DFT results

Formula & Case & Theory & Remark & Result \\
\hline
SiO2 on Si0.5Ge0.5(001) strained to Si & Si dangling bond (backed by two Si and one Ge, a model of the Pb1 centre) near the interface, 1.0 Å into the Si0.5Ge0.5 from interface 1 & HSE06 & one site in one model; one charge is only metastable; this method failed its lab check on Si and SiC & Fermi level position above the Si₀.₅Ge₀.₅ VBM where the stable charge state changes between +1 and 0 -0.35 eV; (+1/0) charge transition level below the CBM of Si₀.₅Ge₀.₅ 1.09 eV; trap energy ET − EV for the +1/0 transition, with respect to the a-SiO₂ valence band 3.64 eV; Ec − E(+1/0), amorphous SiO₂ 3.83 eV \\
V_Si near the interface of a pseudomorphic Si₀.₅Ge₀.₅ epilayer on Si(001) & 3.4 Å into Si from interface 1, 4-fold Si-coordinated site & TASK & one site in one model; the defect moves or rebonds away from this site; the same calculation in HSE06 missed its lab check & Fermi level position above the Si₀.₅Ge₀.₅ VBM where the stable charge state changes between 0 and -1 0.09 eV; Fermi level position above the Si₀.₅Ge₀.₅ VBM where the stable charge state changes between -1 and -2 0.19 eV \\